Simulation summary

When the reaction La-O + H2S → La-SH + H-O of one molecule with one La-O bond in non-crystalline La$_2$Si$_2$O$_7$ (single site chosen for a low-energy TS and product: bond length 2.64 Å, La under attack bound to 9 O, departing O bound to 3 La with angles of 95° and 138° to that bond) is calculated with transition-state theory on r2SCAN+rVV10 (remark: not checked against measurements; a learned potential made the glass; other bonds change too; the attacked bond doesn't fully break; no tunnelling or back reaction), the log₁₀(k$_0$/s⁻¹) at 25 °C, with the zero-point term absorbed into the prefactor k$_0$ is 12.9, the log₁₀(k$_0$/s⁻¹) at 400 °C, with the zero-point term absorbed into the prefactor k$_0$ is 12.9 and the log₁₀(k$_0$/s⁻¹) at 900 °C, with the zero-point term absorbed into the prefactor k$_0$ is 12.9. We ran LAK on r2SCAN geometries on InGaZnO$_4$ (R3m) with [Sb_In] = 4.9×10²⁰ cm⁻³ (4% of all In sites) (non-SOC calculation, crystal with distinct Ga and Zn layers, ordered array of charge-neutral dopants, undoped lattice constants from r2SCAN) (remark: not checked against measurements) and found that its computed band center of the Sb s-derived in-gap state above the valence band edge is 1.64 eV, its computed bottom of the Sb s level in the gap, above the valence band edge is 1.58 eV, its computed upper band edge of the Sb s-derived gap state, measured from the VBM is 1.67 eV, its occupation of the in-gap Sb s state is 100 % and its Sb share of the in-gap Sb s level is 31 %. When an ordered monolayer of the silanetriol C7H10O3Si (O-H* + R-Si(OH)3 → O-Si(OH)2R* + H2O, R = benzyl) on α-quartz SiO$_2$(0001) slab with a geminal hydroxyl coverage of 9.7 OH/nm² (4.87 molecules/nm², 2 per cell) is calculated with rev-vdW-DF2 (remark: this kind of calculation missed its lab check; such changes were mostly too negative; the silanes aren't cross-linked; includes a rearrangement of the surface), the work function shift relative to the uncoated surface, from the vacuum potential step in the absence of band bending is -0.39 eV. We ran harmonic transition-state theory on r2SCAN+rVV10//rev-vdW-DF2 on C5H5* → cyclo[CCHCHCHCH]* + H* on Si/Ti-terminated Ti$_5$Si$_3$(0001) (remark: the same calculation in rev-vdW-DF2 missed its lab check on barriers; run without spin, with rev-vdW-DF2's change with spin added; the program warned about an electronic state) and found that its base-10 logarithm of the forward reaction rate constant in s⁻¹ at 200 °C is 5.9, its base-10 logarithm of the forward reaction rate constant in s⁻¹ at 300 °C is 7.1, its base-10 logarithm of the forward reaction rate constant in s⁻¹ at 400 °C is 8.0 and its 300 °C reverse rate constant per site at unit coverages, log10(k/s⁻¹) is -2.7. We ran PBE0-D3(BJ)//ωB97X-D3(BJ) on the vapor-phase protolysis MoO$_2$I$_2$ + (CH$_3$)$_3$CNH$_2$ -> MoO$_2$((CH$_3$)$_3$CNH)I + HI (remark: the same calculation in ωB97M-V missed its lab check on transition metals' reaction enthalpies) and found that its ΔH of reaction at 298 K is 18.0 kJ mol⁻¹. We ran rev-vdW-DF2 with HSE06 band edges on chromium at an interstitial site in gallium aluminum antimonide GaAlSb$_2$ [P-4m2] (ordered structure, atoms exchanged with the bulk elements) (remark: a lower state may be missing; not checked against measurements) and found that its midgap formation energy is 2.05 eV and its lowest-formation-energy charge state at midgap is 1 e. When ZnO [P63mc] (wurtzite structure, in biaxial tension in (0001), equal strains in the plane, free along its normal) is calculated with r2SCAN, the Zn-O bond length (most elongated bond) under a biaxial strain of 0% is 1.973 angstrom, the Zn-O bond length (most elongated bond) under a biaxial strain of 0.8% is 1.979 angstrom, the Zn-O bond length (most elongated bond) under a biaxial strain of 2% is 1.988 angstrom, the Zn-O bond length (most elongated bond) under a biaxial strain of 4% is 2.005 angstrom, the Zn-O bond length (most elongated bond) under a biaxial strain of 5% is 2.013 angstrom and the Zn-O bond length (most elongated bond) under a biaxial strain of 5.5% is 2.017 angstrom. When a V_Si defect in the near-interface region of SiO$_2$-on-Si$_{0.75}$Ge$_{0.25}$(001) with Si$_{0.75}$Ge$_{0.25}$ pseudomorphically strained to Si (d = 5.0 Å from interface 1 into Si$_{0.75}$Ge$_{0.25}$, Ge_1Si_3 coordination, Fermi level at the Si$_{0.75}$Ge$_{0.25}$ valence-band maximum, Si reference) is calculated with r2SCAN (remark: one site in one model; not checked against measurements), the ΔE$_f$, charge state -2 is 3.94 eV. When silver at an interstitial site in β-Si$_3$N$_4$ (charge 0, spin 1/2, about C3h symmetry, nucleus: N with 3 Si at 1.73 to 1.74 Å, 5.42 Å from the atom with the most spin, mean of 6 alike) is calculated with HSE06, the nitrogen-14 hyperfine interaction tensor eigenvalue closest to zero is 1.53 MHz, the ¹⁴N principal hyperfine coupling constant (middle by magnitude) is 1.55 MHz, the largest-magnitude principal value of the ¹⁴N hyperfine tensor is 1.83 MHz and the core-polarization contribution to the ¹⁴N isotropic hyperfine coupling constant is -0.03 MHz. When the elementary step CCHCH$_2$O* + * → CH$_2$CHC* + O* on Pt(111) is calculated with harmonic transition-state theory on r2SCAN+rVV10//rev-vdW-DF2 (remark: the same calculation in rev-vdW-DF2 missed its lab check on barriers), the base-10 logarithm of the forward reaction rate constant in s⁻¹ at 200 °C is 0.3, the base-10 logarithm of the forward reaction rate constant in s⁻¹ at 300 °C is 2.6, the base-10 logarithm of the forward reaction rate constant in s⁻¹ at 400 °C is 4.3 and the 300 °C reverse rate constant per site at unit coverages, log10(k/s⁻¹) is 0.1. We ran RPBE on the Σ9 (221) symmetric tilt boundary about [1-10] in fcc Al, with Ga on an Al site (1 Ga atom per 0.48 nm² of GB, loaded normal to the GB at 0 K, lateral dimensions fixed, 80-site bicrystal, minimum width 5.6 Å, GB spacing 14 Å, strain relative to the clean bicrystal length, tension positive) (remark: not fully relaxed) and found that its normal stress at 19.5% elongation is 5.2 GPa and its normal stress at 21% elongation is 5.2 GPa. We ran LAK on r2SCAN geometries on an O atom (bonded to 1 In, 1 Ga and 2 Zn; 3.01 Å from the defect) at interstitial H (charge -1; as a hydroxyl; nearest metals Zn at 2.4 Å, Zn at 2.5 Å, Zn at 2.6 Å, Zn at 2.7 Å and In at 2.8 Å) in amorphous In-Ga-Zn oxide (In:Ga:Zn = 1:1:2) (remark: such values missed their lab check; a learned potential made the glass; it may ionize in a larger cell; metals trap two of the electrons, and in HSE06 such forms are almost never as stable as charge +1; the sign means little, as η is near 1) and found that its oxygen-17 quadrupolar coupling C_Q is -2.05 MHz. When the reaction C2H5* → CH3CH* + H* on Al-terminated Ni2Al3(10-11) is calculated with RPBE//rev-vdW-DF2, the activation energy (E$_a$) relative to the adsorbed reactant state is 1.52 eV. When Mg-Si co-doped wurtzite Al$_{0.75}$Sc$_{0.25}$N with 8.33% Mg and 8.33% Si on the cation sites (zero pressure, single Al$_{28}$Sc$_{12}$Si$_4$Mg$_4$N$_{48}$ SQS realization, uniform (no nucleation or domain walls) switching through the layered hexagonal structure) is calculated with r2SCAN (remark: not checked against measurements), the ferroelectric switching barrier is 137.8 meV per formula unit, the energy offset of the reversed-polarization state from the starting state, without dopant migration is 13.6 meV per formula unit and the ferroelectric polarization P$_s$ along c, half of the total reversal 2P_s is 115.4 μC cm⁻². We ran HSE06 on yttrium at the germanium position in hexagonal GeO$_2$ (charge +1, spin 1, about C1 symmetry, nucleus: O with 1 Ge at 1.78 Å, with the most spin) (remark: a lower, rearranged state exists; the ground state is unsure) and found that its smallest-magnitude principal value of the ¹⁷O hyperfine tensor is 44.0 MHz, its ¹⁷O principal hyperfine coupling constant (middle by magnitude) is 48.7 MHz, its largest-magnitude principal value of the ¹⁷O hyperfine tensor is -157 MHz and its core contribution to the ¹⁷O Fermi contact term is 59.9 MHz. We ran HSE06 on an oxygen vacancy near the a-SiO$_2$/β-Ga$_2$O$_3$(010) interface (0.8 Å into the β-Ga2O3 from interface 1, at a site bonded to 2 Ga + 1 Si) (remark: one site in one model; this method missed its lab check) and found that its 69Ga isotropic hyperfine interaction at the main spin-bearing atom, charge state +1 is 2449.4 MHz. We ran transition-state theory on r2SCAN+rVV10 on the reaction Si-O + NH3 → Si-NH2 + H-O of one molecule with one Si-O bond in non-crystalline Y$_2$Si$_2$O$_7$ (one typical bond, r = 1.67 Å, θ(Si–O–Si) = 123°, nearest neighbors of attacked Si: 4 O, of leaving O: 2 Si) (remark: not checked against measurements; a learned potential made the glass; other bonds change too; includes the molecule's move from another atom, where it may react more easily; rough, as the saddle's unstable mode wasn't resolved; no tunnelling or back reaction) and found that its log₁₀(k$_0$/s⁻¹) at 25 °C, with the zero-point term absorbed into the prefactor k$_0$ is 13.6, its log₁₀(k$_0$/s⁻¹) at 400 °C, with the zero-point term absorbed into the prefactor k$_0$ is 13.3 and its log₁₀(k$_0$/s⁻¹) at 900 °C, with the zero-point term absorbed into the prefactor k$_0$ is 13.1. We ran RPBE//r2SCAN+rVV10 on the reaction Mg(C5H5)2(g) → MgC5H5* + C5H5* (dissociative adsorption; MgC5H5 goes to the N atom and C5H5 to the In atom) at two top atoms that face each other across a trough (bare In and bare N) on clean (11-20)-oriented InN surface (surface supercell of 1.40 nm²) (remark: not checked against measurements) and found that its pre-reaction adsorption energy, negative when bound is -0.24 eV and its overall reaction energy, from the separated reactants to the product is 0.88 eV. When the reaction Cu(NMe2)2* → Cu vacancy + Cu(NMe2)2(g) at a top Cu atom (originally bonded to 4 Cl) on CuCl$_2$(001) (cell area 1.67 nm²) is calculated with r2SCAN+rVV10 (remark: not checked against measurements; a lower magnetic state may exist; a state may be metastable; another spin state is close in energy; its electronic state is in doubt), the E$_{des}$(etch product) is 2.77 eV. When a T-phase (P42/nmc) ZrO$_2$ (101) film with 6 layers of metal ions and vacuum on both sides (indexed on a 3.6 × 3.6 × 5.2 Å cell, with 2 H2O taken up on each face, doped with 2 N for O and 1 O vacancy per 45 Å² cell, dopants in the outermost cation layer) is calculated with r2SCAN+rVV10 (remark: not checked against measurements; sensitive to the arrangement of H), the ΔE$_{vac}$(doped) − ΔE$_{vac}$(undoped) with ΔE$_{vac}$ taken as dopant-side face minus far face is -0.29 eV. We ran RPBE on Zn at the coincidence-site interface formed by Ru(0001) and wurtzite-type AlN(000-1) with N termination (one solute per 0.76 nm² of interface, lattice-matched at 4:3 surface cells with a 30° twist, mismatch strain of 0.5% and 0.5% taken up by AlN) (remark: not checked against measurements; an idealized interface, with no sites tried inside the AlN) and found that its energy change on moving the solute from a substitutional site in bulk Ru to the most stable segregation site is -0.80 eV. When the oxygen-gallium pair (O$_{\mathrm{As}}$–Ga$_{\mathrm{As}}$) in gallium arsenide GaAs (charge 0, spin 1/2, about C1 symmetry, nucleus: Ga with 3 As at 2.44 to 2.49 Å and 1 Ga at 2.50 Å, 2.5 Å from the atom with the most spin) is calculated with PBEsol on HSE06 geometries, the atomic spin population (Voronoi partitioning) is 0.150 electrons. When Al(CH$_3$)Cl* dissociation into AlCl* and CH$_3$* on Rh(100) is calculated with optB88-vdW//rev-vdW-DF2 (remark: this method puts whole depositions too far uphill), the energy of reaction with all species adsorbed separately is -0.37 eV. When the gas-phase dissociative ionization e⁻ + CrCp(NH2) → Cr(NH2) + Cp⁺ + 2 e⁻ is calculated with CCSD(T)//ωB97X-D3(BJ) (remark: not checked against measurements), the thermochemical reaction threshold ΔE(0 K) is 12.21 eV.